First-principles data

Formula  Symmetry  Case  Method  Workfunction [eV]
cobalt indium oxide Co4InO8  #216  (001) surface plane, 8.1 Å thick film  GGA-PBEsol  5.40
AgCrTe2  R-3m  (10-10) surface, 3.4 Å film  WC  4.98
NbPtGe  Pnma  (001) surface, 11.2 Å film  r²SCAN+SOC  4.49
PtAg2Cu4 intermetallic  #160  (11-20) surface plane, 5.4 Å thick film  N12  4.15